Hg5ZnS6 in P3m1, point defect Cd_Hg (site 2 of 5), 1 out of 20
functional: PET-OMat-S (machine-learned potential)
substitution energy E_sub: -1.04 eV

La3CrAlS7 in P63, point defect As_S (site 1 of 3), 1 out of 14
functional: MACE-MPA-0 (machine-learned potential)
substitution energy E_sub: 2.18 eV

SrRh2Ga2 in Cmme, point defect Al_Ga (4-fold site), 1 out of 12
functional: HSE06
substitution energy E_sub: -0.22 eV

Th3P4-type Th3Sb4, point defect S_Sb, 1 out of 16
functional: HSE06
remark: doubtful: it includes the strain energy of another functional's geometry
substitution energy E_sub: -0.85 eV